[r2SCAN] S substituting for Ni at the coincidence interface of Si-terminated NiSi2(111) with Ti-terminated TiN(111), one solute atom per 0.88 nm², matched at 7:12 surface cells, rotated by 10.9°, TiN strained by -2.8% and -2.8% (remark: not checked against measurements; an idealized interface, with no sites tried inside the TiN; the conductor would break within itself first): EFS^seg, bulk NiSi2 substitutional site to NiSi2 fracture surface (negative if bound) = -3.72 eV